Crystal & Space group & Case & Functional & Lattice thermal conductivity along the a axis within a single 100 nm grain [W/m·K] & Intragranular κ_lat along the b axis (grain size 100 nm) [W/m·K] & Lattice thermal conductivity κ_L of an individual 100 nm crystallite along the c axis [W/m·K] \\
\hline
O7 Si2 Ti1 Y1 & No. 5 & absolute temperature 300 K & r2SCAN+U & 5.7 & 3.7 & 4.8 \\